Calculated properties

When monoclinic Hf10MoGe5 (hafnium molybdenum germanide) (C2/m) (near configuration) is calculated with r2SCAN, the shortest Mo–Mo distance is 3.189 angstrom.
When triclinic Ti5MoSe8 (titanium molybdenum selenide) (P-1) (near configuration) is calculated with r2SCAN, the shortest Mo–Mo distance is 2.821 angstrom.